Calculated properties

r²SCAN run on titanium antimonide (Ti2Sb) (I4/mmm) finished: negative of the reaction energy for H2 uptake = 1.68 eV per molecule, gravimetric H2 uptake in the first step = 0.23 %